DFT-PBEsol gives orthorhombic RhSc₃O in Cmcm, No. 63 a bulk modulus of 125 GPa. r2SCAN+rVV10 gives orthorhombic Co₅Fe in Cmmm, No. 65 a bulk modulus of 212 GPa. DFT-r2SCAN predicts that orthorhombic Al₆Rh₅Fe in Immm, No. 71 has a bulk modulus of 201 GPa. r2SCAN+rVV10 predicts that Zr3Al in Pm-3m has a bulk modulus of 104 GPa. r2SCAN+rVV10 gives trigonal TiPdTe₂ in P3̄m1, No. 164 a bulk modulus of 91 GPa. r2SCAN+rVV10 predicts that orthorhombic TiBa₇N₆ in Pbcn, No. 60 has a bulk modulus of 59 GPa. r2SCAN+U gives NaCaMgFeSi4O12 in C2 a bulk modulus of 118 GPa. DFT-r2SCAN predicts that LuPd2Ge in Pnma has a bulk modulus of 134 GPa.